Computed values

At the GGA-PBEsol level, CdZnTe2 (P3m1) (+0.8% uniaxial strain along [1-100]) shows an average electron effective mass of 0.07 m_e. At the GGA-PBEsol level, Ga3B3N5As (Cm) shows an average electron effective mass of 0.39 m_e. At the GGA-PBE level, Pb2HfTiO6 (Fm-3m) shows an average electron effective mass of 0.80 m_e. According to PBE+D4, monoclinic NaOH (#11) (-2% biaxial strain parallel to (001)) has an average electron effective mass of 0.48 m_e. According to GGA-PBEsol, ordered Ga0.5Al0.5BN2 (#8) (-2% biaxial strain parallel to (100)) has an average electron effective mass of 0.68 m_e. At the GGA-PBEsol level, Hf2TiO6 (Immm) (remark: doubtful) shows an average electron effective mass of 2.53 m_e. According to GGA-PBEsol, ordered In0.5Al0.5Sb (#115) (uniaxial ε_[001] = +2.4%, ε_⊥ = 0) has an average electron effective mass of 0.03 m_e. At the mBJ level, BiAlO3 (I4/mcm) shows an average electron effective mass of 0.28 m_e. According to GGA-PBE, Ba3Ti2SnO9 (Cmmm) (-2.4% uniaxial strain along [100]) (remark: doubtful) has an average electron effective mass of 1.45 m_e. At the WC level, ordered Hf0.25Zr0.25Ti0.5O2 (#6) (uniaxial strain ∥ [010]: -1.5%) shows an average electron effective mass of 1.76 m_e. At the GGA-PBEsol level, Si2SSe3 (C2) shows an average electron effective mass of 0.49 m_e. At the PBEsol+D3(BJ)+SOC level, ordered AlP0.5As0.5 (#115) shows an average electron effective mass of 0.29 m_e. According to AM05, ordered Sc0.5In0.5N (#166) has an average electron effective mass of 0.69 m_e. According to GLLB-SC, α-quartz SiO2 (uniaxial strain ∥ [0001]: +2%) has an average electron effective mass of 0.55 m_e. As measured, SiO2 (amorphous) has an electron mass of 0.5 m_e (film, tunnelling effective mass, thermally grown thin oxide, Fowler-Nordheim tunnelling). According to rev-vdW-DF2, ordered Sn0.75Ge0.25O (#8) (pressure: 8 GPa) has an average electron effective mass of 0.25 m_e. At the GGA-PBEsol level, Rb4PtNiH4 (rubidium platinum nickel hydride) (#123) (at the lattice parameters of K4PtNiH4) (remark: doubtful: the gap is so narrow that the bands may be inverted) shows an average electron effective mass of 0.27 m_e. According to r²SCAN, HfSiC2 (#156) has an average electron effective mass of 0.35 m_e. At the LDA level, ordered GaP0.5As0.5 (#156) (uniaxial strain ∥ [0001]: +0.8%) shows an average electron effective mass of 0.17 m_e. At the GLLB-SC level, orthorhombic GeS ((100) biaxial strain, ε_∥ = +2.4%, ε_⊥ = 0) (remark: doubtful) shows an average electron effective mass of 0.70 m_e. According to revPBE, BeCd2HgS4 (beryllium cadmium mercury sulfide) (#6) has an average electron effective mass of 0.16 m_e. At the LDA level, a nanosheet of GeSb2S2Te2 (+0.8% equibiaxial in-plane strain) (remark: doubtful) shows an average electron effective mass of 0.12 m_e. According to r²SCAN+D3(BJ), Ga4Se3S (P3m1) has an average electron effective mass of 0.23 m_e. According to r²SCAN, spinel MnGa2O4 has an average electron effective mass of 0.29 m_e. According to LDA, La2Ag2Hf3O10 (lanthanum silver hafnium oxide) (#139) (at the lattice parameters of La2Ag2Ti3O10) has an average electron effective mass of 0.63 m_e.